First-principles data

According to r²SCAN, Sc2N (P-3m1) (on the lattice of Sc2O) has a density of states within about 0.2 eV of the Fermi level of 0.868 states/eV per atom and a mean Fermi velocity of 2.551 10⁵ m/s.
At the GGA-PBEsol level, ZrNbCO (#123) shows a resistivity times mean free path, ρλ (mean over directions) of 7.401 10⁻¹⁶ Ω m², a resistivity times mean free path, ρλ (in the basal plane) of 6.032 10⁻¹⁶ Ω m², a resistivity times mean free path, ρλ (along c) of 13.55 10⁻¹⁶ Ω m², a Poisson's ratio (Hill average) of 0.281, a longitudinal speed of sound in a polycrystal of 7.662 km/s and a transverse speed of sound in a polycrystal of 4.228 km/s.
According to BLYP, Ni5Ag (#123) has a volume of 12.8 Å³ per atom.
According to GGA-PBEsol, TaTi3Sb2P2 (#156) has an elastic constant C33 of 207.3 GPa, an elastic constant C44 of 128.9 GPa, a Poisson's ratio (Hill average) of 0.248, a longitudinal speed of sound in a polycrystal of 5.713 km/s, a transverse speed of sound in a polycrystal of 3.305 km/s and an elastic Debye temperature of 419.6 K.